First-principles data

interstitially incorporated B close to where the SiO2 film meets the Si(001) substrate in model 2, 0.6 Å into the Si from interface 1, bonded to 2 O + 1 Si at charge +1, bonded to 2 O + 1 Si at charge -1 / HISS (remark: one site in one model; shallow levels aren't counted; includes a wider rearrangement of the stack) / stable charge with the Fermi level at the VBM of Si 1 e / stable charge with the Fermi level at the CBM of Si 0.00 e